First-principles data

PET-MAD-S 1.6 (machine-learned potential) run on In8TeSeS2 (Pmm2), 1 + 1 superlattice finished: formation enthalpy = -0.35 eV/atom
PET-OMat-S (machine-learned potential) run on S4SnZr (I-4, #82) finished: formation enthalpy = -0.77 eV/atom
LDA run on V5Cu (P4/mmm) (remark: doubtful: it includes the strain energy of another functional's geometry) finished: formation enthalpy = 0.08 eV/atom
r²SCAN run on ScGaNb2O8 (P2), 1 + 1 superlattice finished: formation enthalpy = -3.00 eV/atom
GGA-PBEsol run on CaCuScSe3 (P2_1/m, #11) finished: formation enthalpy = -1.45 eV/atom
r²SCAN run on NbMoRu2Co2 (P-6m2), 1 + 1 superlattice finished: formation enthalpy = -0.06 eV/atom
GGA-PBEsol run on PbPt5 (Cmmm, #65) finished: formation enthalpy = 0.00 eV/atom
r²SCAN run on AlTa3 (Cmcm, #63) finished: formation enthalpy = -0.19 eV/atom [experiment: AlTa3 (phase not stated): formation enthalpy -37.2 kJ/mol, or -0.0964 eV/atom (298 K, Knudsen effusion mass spectrometry)]